DFT results

Within HSE06 hybrid DFT, Be on Ga's site next to In on Ga's site in wurtzite GaN in P63mc (charge 0, spin 1/2, about C1 symmetry, nucleus: N with 4 Ga at 1.95 Å, 2.99 Å from the atom with the most spin) is found to have a ¹⁴N isotropic hyperfine coupling constant of 4.29 MHz, a nitrogen-14 anisotropic hyperfine parameter (A∥ − a)/2 of 2.56 MHz, a quadrupolar coupling constant C_Q for nitrogen-14 of 0.23 MHz, an asymmetry parameter of the electric-field-gradient (EFG) tensor of 0.49, a Voronoi spin population of the atom of 0.044 electrons and a PAW-sphere s spin population of the atom of 0.002 electrons.
Sc on Al's site next to interstitial N in wurtzite AlN in P63mc (charge 0, spin 1/2, about Cs symmetry, nucleus: N with 4 Al at 1.87 to 1.91 Å, 3.01 Å from the atom with the most spin, mean of 2 alike) was studied in r²SCAN on HSE06 geometries (remark: in a test radical the isotropic part was over 25% off the all-electron value), where its ¹⁴N isotropic hyperfine coupling constant equals 3.45 MHz and its nitrogen-14 anisotropic hyperfine parameter (A∥ − a)/2 equals 0.81 MHz.